Crystal & System & Functional & Remark & Result \\
\hline
a-In-Zn-O (cation ratio In:Zn = 1:2) & H atom (neighbours Zn at 1.59 Å (which has 3 O), Zn at 1.88 Å (3 O), In at 2.17 Å (5 O); nearest O at 2.43 and 2.53 Å) at interstitial H (charge -1; as H on metal; nearest metals Zn at 1.6 Å, Zn at 1.9 Å, In at 2.2 Å, Zn at 3.0 Å and In at 3.4 Å) & DFT-r2SCAN & such values missed their lab check, which had only other elements; a learned potential made the glass; usually not the lowest form at this charge; the sign means little, as η is near 1 & ²H quadrupole coupling C_Q (eQV_zz/h) -0.048 MHz; η$_Q$ 0.91 \\
hydroxylated (010) face of beta-Ga$_2$O$_3$ bearing 5.8 terminal and 5.8 bridging OH groups per square nanometer & Cl atom (in AlCl2; bonded to Al, and to Ga of the surface; accepting an H bond from O) of the adsorbed product of the step O-H* + AlCl3 → O-AlCl2* + HCl, adsorbate coverage of 0.73 per nm² & r2SCAN ΔSCF on r2SCAN+rVV10 geometries & not checked against measurements; the product may have lower forms & chemical shift ΔE$_b$ of the chlorine 2p3/2 binding energy relative to chlorine bonded to aluminum in AlCl$_3$ vapour -2.42 eV; ΔBE_initial(Cl 2p3/2) vs. Cl bonded to Al in AlCl$_3$(g) -0.89 eV; final-state relaxation contribution to the Cl 2p3/2 chemical shift from chlorine bonded to aluminum in the free AlCl$_3$ molecule -1.53 eV \\
a shorted capacitor of polar (Pca21) ZrO2 (001) between Cr(110) electrodes & 8 cation planes thick, bcc Cr strained to fit the film, abrupt single-domain model, polarization counted from cubic fluorite & RPBE on r2SCAN+rVV10 geometries & the same calculation in HSE06 missed its lab check & Φ$_n$ (P pointing away from the interface) 1.18 eV; conduction-band offset from the electrode Fermi level (P toward the interface) 1.03 eV; depth of the valence-band maximum below the electrode Fermi level (P away from the interface) 2.79 eV; hole SBH at the interface on the head side of the polarization vector 2.93 eV \\
V_O near the interfaces of a HfO$_2$/SiO$_2$ bilayer on Si(001) & interface 3 (2nd SiO$_2$/HfO$_2$) + 4.6 Å into a-HfO$_2$, site with 3 bonded Hf & DFT-r2SCAN & one site in one model; includes a wider rearrangement of the stack; not converged with the cell's size; a lower structure may be missing; the same calculation in HSE06 missed its lab check & effective correlation energy U_eff at charge state +1 -0.77 eV \\